{"compound": "ordered CuS₀.₇₅Se₀.₂₅", "space_group": "No. 115", "method": "GGA-PBEsol", "remark": "without LO-TO splitting", "ω_max(Γ) [1/cm]": 322}
{"compound": "C₁₈H₁₀Cl₂O₂S₂", "space_group": "No. 2", "system": "-1.2% uniaxial strain parallel to [100]", "method": "rVV10", "remark": "without LO-TO splitting", "ω_max(Γ) [1/cm]": 3131}
{"compound": "Au₅Ni", "space_group": "No. 10", "method": "EAM (force field)", "remark": "without LO-TO splitting", "ω_max(Γ) [1/cm]": 149}
{"compound": "CSe₂ (carbon diselenide)", "space_group": "No. 62", "method": "PET-OMat-S+D3(BJ) (machine-learned potential)", "remark": "without LO-TO splitting", "ω_max(Γ) [1/cm]": 1296}
{"compound": "SrGa₂ (strontium digallide)", "space_group": "No. 191", "method": "MACE-MPA-0 (machine-learned potential)", "remark": "without LO-TO splitting", "ω_max(Γ) [1/cm]": 186}
{"compound": "CoNi4Ag3", "space_group": "P4mm", "method": "EAM (force field)", "remark": "without LO-TO splitting", "ω_max(Γ) [1/cm]": 256}
{"compound": "HfLi₂Br₆", "space_group": "No. 162", "method": "rev-vdW-DF2", "remark": "without LO-TO splitting", "ω_max(Γ) [1/cm]": 278}
{"compound": "In₄CdP₄Se", "space_group": "No. 160", "method": "PET-MAD-S 1.6 (machine-learned potential)", "remark": "without LO-TO splitting", "ω_max(Γ) [1/cm]": 331}
{"compound": "NiRu₂Si₂", "space_group": "No. 107", "method": "MACE-MPA-0 (machine-learned potential)", "remark": "without LO-TO splitting", "ω_max(Γ) [1/cm]": 334}
{"compound": "C₁₀HgMn₂O₁₀", "space_group": "No. 2", "method": "rVV10", "remark": "without LO-TO splitting", "ω_max(Γ) [1/cm]": 2047}
{"compound": "Li₂SiTe₃", "space_group": "No. 44", "method": "PET-OMAD-S+D3(BJ) (machine-learned potential)", "remark": "without LO-TO splitting", "ω_max(Γ) [1/cm]": 405}
{"compound": "GaCo₄", "space_group": "No. 87", "method": "GGA-PBEsol", "remark": "without LO-TO splitting", "ω_max(Γ) [1/cm]": 270}